Computed values

crystal; space group; system; functional; result; expt.
PdAg2F4; P21/c; -; PBEsol; bulk modulus 61 GPa; -
Zn2SeTe; Cm; (010) surface, 10.4 Å film; HISS; calculated band gap 2.99 eV; bulk ZnSe0.5Te0.5 (alloy, F-43m): band gap 2.3 eV